Calculated properties

r²SCAN predicts that CaFe2As2 (I4/mmm, tetragonal) has a modulus of rigidity of 23 GPa and an elastic modulus (E) of 63 GPa.
r²SCAN gives B2 CoGa (Pm-3m, cubic) a net magnetic moment μ of 0.0 μ_B/atom.
r²SCAN gives VFe3Si2(11-20) surface (P-3m1, trigonal) a vacuum work function of 4.6 eV.
Measurements on BaGa2GeS6 (trigonal, R3) find a band gap of 3.23 eV. HSE06 gives BaGa2GeS6 (P1, triclinic) a calculated band gap Eg of 3.9 eV.